crystal  case  functional  remark  quadrupole coupling C_Q of ¹⁷O [MHz]
low-density non-crystalline InGaZnO4 (mass density 5.53 g/cm³)  O atom (bonded to 1 Ga and 2 Zn at 1.82 to 1.90 Å), defect-free quenched configuration #6  r²SCAN with semicore states  such values missed their lab check; a learned potential made the glass  4.12